DFT results

compound & symmetry & method & volume-specific absorption cross-section σ_abs/V of a small sphere in H₂O (400–700 nm) [μm²/μm³] & volume-specific absorption cross-section σ_abs/V of a small sphere in H₂O (700–1350 nm) [μm²/μm³] \\
\hline
Pd12Ti3Mg & #123 & r2SCAN & 8.8 & 2.0 \\